{"formula": "S substituting for Co at the coincidence interface of Si-terminated CoSi2(111) with Ta-terminated WC-type TaN(0001)", "case": "one solute atom per 0.86 nm², matched at 7:12 surface cells, rotated by 10.9°, TaN strained by -2.2% and -2.2%", "xc": "RPBE", "remark": "not checked against measurements; an idealized interface, with no sites tried inside the TaN", "segregation energy from a substitutional site in bulk CoSi2 (negative if bound) (most stable site) [eV]": -0.24}
{"formula": "Co substituting for Si at the Σ9 (221)[1-10] symmetric tilt grain boundary in fluorite CoSi2", "case": "one antisite atom per 1.27 nm²", "xc": "RPBE", "remark": "not checked against measurements; a lower, rearranged form isn't counted; the antisite atom relaxes over 1 Å off that site", "segregation energy from a substitutional site in bulk CoSi2 (negative if bound) (most stable site) [eV]": -0.95}
{"formula": "C-for-Si substitution at the β-Si3N4(0001)/Si-terminated CoSi2(111) CSL interface", "case": "substituting on the most open Si site, one solute atom per 0.49 nm², matched at 4:1 surface cells, rotated by 0°, Si3N4 strained by -1.2% and -1.2%", "xc": "r2SCAN", "remark": "not checked against measurements; an idealized interface, with no sites tried inside the Si3N4", "segregation energy from a substitutional site in bulk CoSi2 (negative if bound) [eV]": 0.28}